Calculated properties

## Ba2Pd3AuBi4 (P-4m2)
r2SCAN+rVV10 results
number of electrons in occupied 5p states per Ba atom: 6.0
centre of gravity of the occupied Ba 5p states with respect to the Fermi energy: -13.74 eV
number of electrons in occupied 4d states per Pd atom: 9.4
centre of gravity of the occupied Pd 4d states with respect to the Fermi energy: -2.91 eV
number of electrons in occupied 5d states per Au atom: 9.7
centre of gravity of the occupied Au 5d states with respect to the Fermi energy: -4.71 eV

## Ba6AsSe2Cl3 (C2/m)
r2SCAN+rVV10 results
number of electrons in occupied 4p states per Se atom: 5.4
centre of gravity of the occupied Se 4p states with respect to the Fermi energy: -3.87 eV
number of electrons in occupied 3p states per Cl atom: 5.8
centre of gravity of the occupied Cl 3p states with respect to the Fermi energy: -6.66 eV

## Cu6VWSe8 (F-43m)
DFT-r2SCAN results
number of electrons in occupied 3d states per Cu atom: 9.7
centroid of the occupied Cu 3d PDOS (E_VBM = 0): -3.38 eV
number of electrons in occupied 3d states per V atom: 3.9
centroid of the occupied V 3d PDOS (E_VBM = 0): -2.74 eV
number of electrons in occupied 5d states per W atom: 5.0
centroid of the occupied W 5d PDOS (E_VBM = 0): -4.81 eV

## C10H6N4O4S2 (P2_1/c)
r2SCAN+rVV10 results
number of electrons in occupied 2p states per N atom: 2.6
centroid of the occupied N 2p PDOS (E_VBM = 0): -5.86 eV
number of electrons in occupied 3p states per S atom: 3.7
centroid of the occupied S 3p PDOS (E_VBM = 0): -3.74 eV

## Ba2AgZn (P4/mmm)
DFT-r2SCAN results
number of electrons in occupied 5p states per Ba atom: 6.0
centre of gravity of the occupied Ba 5p states with respect to the Fermi energy: -14.21 eV
number of electrons in occupied 4d states per Ag atom: 9.9
centre of gravity of the occupied Ag 4d states with respect to the Fermi energy: -4.78 eV
number of electrons in occupied 3d states per Zn atom: 10
centre of gravity of the occupied Zn 3d states with respect to the Fermi energy: -7.21 eV

## AuRhS2 (R-3m)
DFT-r2SCAN results
number of electrons in occupied 5d states per Au atom: 9.5
centroid of the occupied Au 5d PDOS (E_VBM = 0): -3.12 eV
number of electrons in occupied 4d states per Rh atom: 7.8
centroid of the occupied Rh 4d PDOS (E_VBM = 0): -2.59 eV
number of electrons in occupied 3p states per S atom: 4.4
centroid of the occupied S 3p PDOS (E_VBM = 0): -3.92 eV

## CsRb2GaAs2 (Ibam)
r2SCAN+rVV10 results
number of electrons in occupied 4p states per Ga atom: 1.9
number of electrons in occupied 4s states per As atom: 1.6
centroid of the occupied As 4s PDOS (E_VBM = 0): -9.50 eV
number of electrons in occupied 4p states per As atom: 4.3
centroid of the occupied As 4p PDOS (E_VBM = 0): -1.28 eV

## LaMg4Cu2 (P4_2/mnm)
DFT-r2SCAN results
number of electrons in occupied 5d states per La atom: 2.8
centre of gravity of the occupied La 5d states with respect to the Fermi energy: -1.71 eV
number of electrons in occupied 4f states per La atom: 0.1
centre of gravity of the occupied La 4f states with respect to the Fermi energy: -1.42 eV
number of electrons in occupied 3d states per Cu atom: 9.8
centre of gravity of the occupied Cu 3d states with respect to the Fermi energy: -3.11 eV

## BaAg2SnGe (P4/nmm)
DFT-r2SCAN results
number of electrons in occupied 5p states per Sn atom: 3.0
centre of gravity of the occupied Sn 5p states with respect to the Fermi energy: -2.60 eV
number of electrons in occupied 4s states per Ge atom: 1.7
centre of gravity of the occupied Ge 4s states with respect to the Fermi energy: -8.30 eV
number of electrons in occupied 4p states per Ge atom: 3.5
centre of gravity of the occupied Ge 4p states with respect to the Fermi energy: -2.10 eV

## BaLaScO4 (I4mm)
DFT-r2SCAN results
number of electrons in occupied 3d states per Sc atom: 1.2
centroid of the occupied Sc 3d PDOS (E_VBM = 0): -2.33 eV
number of electrons in occupied 2p states per O atom: 5.0
centroid of the occupied O 2p PDOS (E_VBM = 0): -1.51 eV

## Cd6PdO8 (Fm-3m)
DFT-r2SCAN results
number of electrons in occupied 4d states per Cd atom: 9.9
centroid of the occupied Cd 4d PDOS (E_VBM = 0): -7.05 eV
number of electrons in occupied 4d states per Pd atom: 7.9
centroid of the occupied Pd 4d PDOS (E_VBM = 0): -3.68 eV
number of electrons in occupied 2p states per O atom: 5.2
centroid of the occupied O 2p PDOS (E_VBM = 0): -2.69 eV

## Mg5Pd6Pt (Immm)
DFT-r2SCAN results
number of electrons in occupied 4d states per Pd atom: 9.6
centre of gravity of the occupied Pd 4d states with respect to the Fermi energy: -2.97 eV
number of electrons in occupied 5d states per Pt atom: 9.3
centre of gravity of the occupied Pt 5d states with respect to the Fermi energy: -2.62 eV

## C26H39Cl2DyN2O4 (C2)
r2SCAN+rVV10 results
number of electrons in occupied 2p states per N atom: 3.7
centroid of the occupied N 2p PDOS (E_VBM = 0): -3.81 eV
number of electrons in occupied 1s states per H atom: 0.7
centroid of the occupied H 1s PDOS (E_VBM = 0): -5.31 eV
number of electrons in occupied 5d states per Dy atom: 1.4
centroid of the occupied Dy 5d PDOS (E_VBM = 0): -2.20 eV

## BaCuTe2O7 (Ama2)
DFT-r2SCAN results
number of electrons in occupied 5p states per Ba atom: 5.9
centroid of the occupied Ba 5p PDOS (E_VBM = 0): -10.81 eV
number of electrons in occupied 3d states per Cu atom: 9.2
centroid of the occupied Cu 3d PDOS (E_VBM = 0): -1.89 eV
number of electrons in occupied 5s states per Te atom: 1.0
centroid of the occupied Te 5s PDOS (E_VBM = 0): -9.44 eV

## Ba6ZnMn2Cl6F12 (P-3)
r2SCAN+U results
number of electrons in occupied 3p states per Cl atom: 5.7
centroid of the occupied Cl 3p PDOS (E_VBM = 0): -2.07 eV
number of electrons in occupied 2p states per F atom: 5.8
centroid of the occupied F 2p PDOS (E_VBM = 0): -3.43 eV

## RbK2CeBr6 (P2_1/c)
r2SCAN+U results
number of electrons in occupied 4p states per Rb atom: 6.0
centroid of the occupied Rb 4p PDOS (E_VBM = 0): -10.36 eV
number of electrons in occupied 3p states per K atom: 6.0
centroid of the occupied K 3p PDOS (E_VBM = 0): -13.30 eV
number of electrons in occupied 5d states per Ce atom: 1.6
number of electrons in occupied 4f states per Ce atom: 1.2

## Tl3MnCr3Se8 (R-3m)
DFT-r2SCAN results
number of electrons in occupied 6s states per Tl atom: 1.8
centre of gravity of the occupied Tl 6s states with respect to the Fermi energy: -5.25 eV
number of electrons in occupied 6p states per Tl atom: 1.0
number of electrons in occupied 3d states per Mn atom: 5.3
centre of gravity of the occupied Mn 3d states with respect to the Fermi energy: -3.60 eV
number of electrons in occupied 3d states per Cr atom: 4.7

## PaPuO6 (I4/m)
DFT-r2SCAN results
number of electrons in occupied 6d states per Pa atom: 1.4
centroid of the occupied Pa 6d PDOS (E_VBM = 0): -3.00 eV
number of electrons in occupied 5f states per Pa atom: 1.5
centroid of the occupied Pa 5f PDOS (E_VBM = 0): -1.73 eV
number of electrons in occupied 6d states per Pu atom: 1.5
centroid of the occupied Pu 6d PDOS (E_VBM = 0): -3.48 eV

## LaRhZn4 (F-43m)
DFT-r2SCAN results
number of electrons in occupied 5d states per La atom: 3.1
centroid of the occupied La 5d PDOS (E_VBM = 0): -2.89 eV
number of electrons in occupied 4f states per La atom: 0.2
centroid of the occupied La 4f PDOS (E_VBM = 0): -2.09 eV
number of electrons in occupied 4d states per Rh atom: 8.5
centroid of the occupied Rh 4d PDOS (E_VBM = 0): -2.15 eV

## La3CuGeSe7 (P6_3)
r2SCAN+rVV10 results
number of electrons in occupied 5d states per La atom: 1.8
number of electrons in occupied 4f states per La atom: 0.2
centroid of the occupied La 4f PDOS (E_VBM = 0): -1.40 eV
number of electrons in occupied 3d states per Cu atom: 9.7
centroid of the occupied Cu 3d PDOS (E_VBM = 0): -1.59 eV
number of electrons in occupied 4s states per Ge atom: 1.3

## La3Ag4Zn2 (C2/m)
DFT-r2SCAN results
number of electrons in occupied 5d states per La atom: 2.5
centre of gravity of the occupied La 5d states with respect to the Fermi energy: -1.93 eV
number of electrons in occupied 4f states per La atom: 0.2
centre of gravity of the occupied La 4f states with respect to the Fermi energy: -1.53 eV
number of electrons in occupied 4d states per Ag atom: 9.8
centre of gravity of the occupied Ag 4d states with respect to the Fermi energy: -5.12 eV

## LaPtGe (I4_1md)
DFT-r2SCAN results
number of electrons in occupied 5d states per La atom: 1.9
centre of gravity of the occupied La 5d states with respect to the Fermi energy: -2.62 eV
number of electrons in occupied 4f states per La atom: 0.2
centre of gravity of the occupied La 4f states with respect to the Fermi energy: -1.86 eV
number of electrons in occupied 5d states per Pt atom: 9.0
centre of gravity of the occupied Pt 5d states with respect to the Fermi energy: -3.55 eV

## Ti2CrCo (Fm-3m)
DFT-r2SCAN results
number of electrons in occupied 3d states per Ti atom: 2.9
centre of gravity of the occupied Ti 3d states with respect to the Fermi energy: -1.92 eV
number of electrons in occupied 3d states per Cr atom: 5.2
centre of gravity of the occupied Cr 3d states with respect to the Fermi energy: -2.06 eV
number of electrons in occupied 3d states per Co atom: 7.8
centre of gravity of the occupied Co 3d states with respect to the Fermi energy: -2.49 eV

## Hg2SnF8 (C2/m)
DFT-r2SCAN results
number of electrons in occupied 2p states per F atom: 5.7
centroid of the occupied F 2p PDOS (E_VBM = 0): -2.52 eV

## LiCe3Pa3S8 (R-3m)
DFT-r2SCAN results
number of electrons in occupied 3p states per S atom: 4.4
centre of gravity of the occupied S 3p states with respect to the Fermi energy: -4.41 eV

## Rb2LiLuSb2 (Ibam)
r2SCAN+rVV10 results
number of electrons in occupied 4p states per Rb atom: 6.0
centroid of the occupied Rb 4p PDOS (E_VBM = 0): -11.92 eV
number of electrons in occupied 5d states per Lu atom: 2.0
number of electrons in occupied 4f states per Lu atom: 14
centroid of the occupied Lu 4f PDOS (E_VBM = 0): -4.88 eV
number of electrons in occupied 5s states per Sb atom: 1.6

## NH4Au(SCN)2 (C2/c)
r2SCAN+rVV10 results
number of electrons in occupied 1s states per H atom: 0.5
centroid of the occupied H 1s PDOS (E_VBM = 0): -8.92 eV
number of electrons in occupied 3p states per S atom: 4.2
centroid of the occupied S 3p PDOS (E_VBM = 0): -3.65 eV

## SrMg2MnSe4 (Cmcm)
DFT-r2SCAN results
number of electrons in occupied 3d states per Mn atom: 5.4
centroid of the occupied Mn 3d PDOS (E_VBM = 0): -2.63 eV
number of electrons in occupied 4p states per Se atom: 5.3
centroid of the occupied Se 4p PDOS (E_VBM = 0): -2.25 eV

## Mn2Pt8P (P4/mmm)
DFT-r2SCAN results
number of electrons in occupied 3d states per Mn atom: 5.5
centre of gravity of the occupied Mn 3d states with respect to the Fermi energy: -2.87 eV
number of electrons in occupied 5d states per Pt atom: 9.0
centre of gravity of the occupied Pt 5d states with respect to the Fermi energy: -3.51 eV
number of electrons in occupied 3p states per P atom: 3.5
centre of gravity of the occupied P 3p states with respect to the Fermi energy: -6.34 eV

## Hf2NbFe5B2 (P4/mbm)
DFT-r2SCAN results
number of electrons in occupied 5d states per Hf atom: 3.1
centre of gravity of the occupied Hf 5d states with respect to the Fermi energy: -2.71 eV
number of electrons in occupied 4d states per Nb atom: 4.2
centre of gravity of the occupied Nb 4d states with respect to the Fermi energy: -2.79 eV
number of electrons in occupied 3d states per Fe atom: 6.9
centre of gravity of the occupied Fe 3d states with respect to the Fermi energy: -1.92 eV

## β-LiPb
DFT-r2SCAN results
number of electrons in occupied 6s states per Pb atom: 1.7
centre of gravity of the occupied Pb 6s states with respect to the Fermi energy: -8.46 eV
number of electrons in occupied 6p states per Pb atom: 2.9
centre of gravity of the occupied Pb 6p states with respect to the Fermi energy: -2.13 eV

## AgAuTe2Se2 (P2/c)
r2SCAN+rVV10 results
number of electrons in occupied 4d states per Ag atom: 9.8
centre of gravity of the occupied Ag 4d states with respect to the Fermi energy: -4.22 eV
number of electrons in occupied 5d states per Au atom: 9.5
centre of gravity of the occupied Au 5d states with respect to the Fermi energy: -5.14 eV
number of electrons in occupied 5s states per Te atom: 1.9
centre of gravity of the occupied Te 5s states with respect to the Fermi energy: -11.54 eV